CuCaAs (#194) / vdW-DF3-opt1 / formation energy: -0.86 eV/atom
SrTeSO6 (R3) / MACE-MPA-0+D3(BJ) (machine-learned potential) / G_Hill: 4.17 GPa / Hill-averaged Young's modulus: 11.42 GPa / elastic constant C11: 24.25 GPa / elastic constant C12: 13.09 GPa / elastic constant C13: 7.61 GPa / elastic constant C33: 27.44 GPa
HfIrCo4 (F-43m) / SevenNet-l3i5 (machine-learned potential) / atomic volume: 13.0 Å3/atom
Fe6SnGe (P4/mmm), on the lattice of Fe6AlGe / PET-OMat-S (machine-learned potential) / lowest ω_opt(Γ) (< 0 if imaginary): 111.0 cm⁻¹
SnHf₂S₂Se₄ (#156) / MN15 / calculated band gap: 2.33 eV
PbRe2O6 (P-31m) / HSE12s / atomic volume: 14.0 Å3/atom
Mg₃Pb₄Se₂Te₅ (#160) / r2SCAN meta-GGA (remark: without LO-TO splitting) / top zone-centre optical mode: 269 cm⁻¹
L12 Pd₃Ti, uniaxially strained by +1.5% along [111] / OFR2 (remark: doubtful: the average over energy may be far from the value at the Fermi level itself, and can even change the other way) / DOS within ~0.2 eV of EF: 0.502 states/eV per atom / average Fermi velocity: 2.209 10⁵ m/s
H₆O₂ICl (#160), biaxially strained by -3% in the (0001) plane / optB88-vdW (remark: doubtful: it relaxed to a cell whose proportions differ from the given one's by over 8%) / atomic volume: 12.9 Å3/atom
InScN₂ (#166) / DFT-LDA / elastic constant C13: 111.4 GPa / elastic constant C33: 395.8 GPa / elastic constant C44: 110.2 GPa / Hill-averaged Poisson ratio: 0.247 / longitudinal sound velocity vl (polycrystalline): 7.514 km/s / shear sound speed (polycrystalline): 4.354 km/s
RuCoNb₄Ta₄ (#65) / r²SCAN+rVV10 / formation energy: -0.15 eV/atom
Ru₂Ca₃Sr₅N₈ (#1) / SevenNet-0 (machine-learned potential) / atomic volume: 17.8 Å3/atom